DFT results

Compound & Space group & Case & Method & Remark & Specific surface energy [J/m^2] \\
\hline
SrS3 & Aea2 & (031) surface & r2SCAN+rVV10 & - & 0.61 \\
AgNdO$_2$ (01$\bar{1}$2) & R$\bar{3}$m, #166 & - & r²SCAN & - & 0.68 \\
Sc2ZnGe2 & P4/mbm & (201) surface & r²SCAN & - & 1.16 \\
ScMn$_2$O$_6$ (101) & P4$_2$/mnm, #136 & - & r²SCAN & - & 0.26 \\
RhNdGe$_3$ (100) & I4mm, #107 & - & r²SCAN & - & 1.00 \\
HgCu$_2$GeTe$_3$S (110) & Cm, #8 & - & r2SCAN+rVV10 & - & 0.48 \\
NbTl$_3$Se$_4$ (110) & I$\bar{4}$3m, #217 & - & r2SCAN+rVV10 & - & 0.26 \\
Ni$_9$Y$_2$Gd (01$\bar{1}$2) & R$\bar{3}$m, #166 & - & r²SCAN & - & 1.81 \\
Cd$_3$Te$_2$Se (101) & Cc, #9 & - & r2SCAN+rVV10 & - & 0.40 \\
Bi$_4$Ba$_3$KO$_{12}$ (101) & Pmm2, #25 & - & r²SCAN & - & 0.75 \\
Er$_2$Li$_2$B$_2$TeO$_{10}$ (011) & P2$_1$/c, #14 & - & r²SCAN & - & 0.98 \\
Al$_{16}$Ni$_3$Y$_4$ (102) & P4/mmm, #123 & no spin & r²SCAN & - & 1.43 \\
Ta$_4$TiRa$_3$O$_{15}$ (010) & Pc, #7 & - & r²SCAN & - & 1.26 \\
Cu$_2$YSb$_2$ (104) & P4/nmm, #129 & - & r2SCAN+rVV10 & - & 0.54 \\
double perovskite WMgLaNaO$_6$ (001) & C2/m, #12 & - & r²SCAN & - & 0.82 \\
ZnHf$_4$N$_2$ (001) & Cmcm, #63 & - & r²SCAN & - & 2.29 \\
NbTi$_2$La$_2$CsO$_{10}$ (001) & P4mm, #99 & - & r²SCAN & - & 0.34 \\
NiAs-type scandium monotelluride (20$\bar{2}$1) & - & - & PBEsol & - & 0.82 \\
Sn$_2$Nb$_3$Ti$_3$ (10$\bar{1}$4) & R32, #155 & - & r²SCAN & - & 1.82 \\
Zr5Sb3O & P63/mcm & (0001) surface & r²SCAN & perhaps lowered by a distortion & 0.97 \\
GaRuHf (20$\bar{2}$1) & P$\bar{6}$2m, #189 & - & r²SCAN & - & 2.25 \\
Ta5S2 & I4/mmm & (001) surface & r2SCAN+rVV10 & - & 0.38 \\
Mg3ZnTe4 & I-42m & (102) surface & r2SCAN+rVV10 & - & 0.46 \\
Zr$_2$Ca$_3$O$_7$ (110) & I4/mmm, #139 & - & r²SCAN & - & 0.60 \\